Computed values

Calculations on an In atom (bonded to 6 O; 3.98 Å from the defect) at an O vacancy holding one H (charge +1; as H on metal; the missing O was bonded to 3 In and 1 Ga; nearest metals In at 2.1 Å, Ga at 2.1 Å, In at 2.4 Å, In at 2.6 Å and In at 3.3 Å) in In-Ga-O in the amorphous phase (In:Ga at. ratio 2:1) with r2SCAN (remark: not checked against measurements; a learned potential made the glass; without the cell's charged background, about 0.2 eV higher per unit of positive charge; with the core hole its sign may differ) yield a ΔE$_B$(In 1s, initial state) with respect to the pristine-film In average of -0.05 eV and an initial-state In 1s core-level shift (CLS) from the same atom's binding energy in the pristine structure of -0.01 eV.
Calculations on an In atom (bonded to 5 O; 3.38 Å from the defect) at an O vacancy holding one H (charge +1; as H on metal; the missing O was bonded to 2 In, 1 Ga and 1 Zn; nearest metals Zn at 2.0 Å, In at 2.1 Å, Ga at 2.3 Å, In at 2.5 Å and Zn at 3.2 Å) in a-In–Ga–Zn–O with cation ratio In:Ga:Zn = 3:1:2 with r2SCAN (remark: not checked against measurements; a learned potential made the glass; without the cell's charged background, about 0.2 eV higher per unit of positive charge; with the core hole its sign may differ) yield a ΔE$_B$(In 1s, initial state) with respect to the pristine-film In average of 0.05 eV and an initial-state In 1s core-level shift (CLS) from the same atom's binding energy in the pristine structure of 0.07 eV.
Calculations on an In atom (bonded to 5 O; 3.39 Å from the defect) at interstitial H (charge +1; as a hydroxyl; nearest metals Zn at 2.4 Å, In at 2.6 Å, Ga at 2.6 Å, In at 2.8 Å and In at 3.1 Å) in amorphous In-Ga-Zn oxide (In:Ga:Zn = 5:1:3) with r2SCAN (remark: not checked against measurements; a learned potential made the glass; without the cell's charged background, about 0.2 eV higher per unit of positive charge; with the core hole its sign may differ) yield a ΔE$_B$(In 1s, initial state) with respect to the pristine-film In average of 0.26 eV and an initial-state In 1s core-level shift (CLS) from the same atom's binding energy in the pristine structure of 0.09 eV.
With r2SCAN, we obtain for an In atom (bonded to 6 O; 3.43 Å from the defect) at an O vacancy holding two H (charge 0; as two H on metals; the missing O was bonded to 3 Ga; nearest metals Ga at 1.6 Å, Ga at 2.1 Å, Ga at 2.8 Å, Ga at 2.9 Å and Zn at 3.3 Å) in amorphous InGaZnO4 (cooled at 3 K/ps) (remark: not checked against measurements; a learned potential made the glass; includes a lasting rearrangement of the glass; with the core hole its sign may differ) a ΔE$_B$(In 1s, initial state) with respect to the pristine-film In average of -0.23 eV and an initial-state In 1s core-level shift (CLS) from the same atom's binding energy in the pristine structure of 0.02 eV.